Formula; Space group; Case; Theory; Remark; Result
InGaAlAs3; Pmm2; -; LAK; doubtful: it includes the strain energy of another functional's geometry; energy of formation -0.48 eV/atom
trigonal MoWS2Se2; P3m1; neutral vacant S site (site 4 of 4), 36-atom cell; r2SCAN+D3(BJ); -; "mean outward shift of the defect site's first shell of neighbours -0.041 Å; largest shift of a host atom 0.041 Å"
orthorhombic Pt5PdFe2; Fmmm; -; DFT (LDA); doubtful: it includes the strain energy of another functional's geometry; energy of mixing from FePd3 and FePt3 in the Pmmm structure -24.97 meV/atom
tetragonal CuO; P42/mmc; N-on-O substitution, 6.25% N; DFT (LDA); -; density of states within about 0.4 eV of the Fermi level 0.534 states/eV per atom
tetragonal IrLaGe; I41md; -; r2SCAN+rVV10; -; density of states within about 0.4 eV of the Fermi level 0.584 states/eV per atom
Mo2Te3S; Cm; -; DFT (r2SCAN); -; calculated band gap 0.75 eV
stishovite (SiO2); P42/mnm; Sb-on-Si substitution, 1 in 8; DFT-PBE; doubtful; substitution energy 7.25 eV
ZrS2; P63mc; sheet, 2 layers; PBE+D3(BJ); -; calculated smallest direct gap 1.633 eV
Ni2GeSi; P21/m; (010) surface, 5.1 Å film; DFT-PBE; -; "mean distance to the nearest neighbour 2.282 Å; distance between the film's outermost nuclei 3.441 Å; shortest distance between two atoms 2.253 Å"
cubic Zn3MgO4; Pm-3m; neutral Zn antisite on the Mg site, 32-atom cell; DFT-PBE; -; "mean outward shift of the defect site's first shell of neighbours 0.024 Å; largest shift of a host atom 0.024 Å"
monoclinic NiRuGeSi; P21; (100) surface, 14.0 Å film; vdW-DF; doubtful: it includes the strain energy of another functional's geometry; surface energy 1.21 J/m2
monoclinic Lu4S5O; C2; (100) surface, 14.7 Å film; DFT (r2SCAN); -; ionization energy 5.83 eV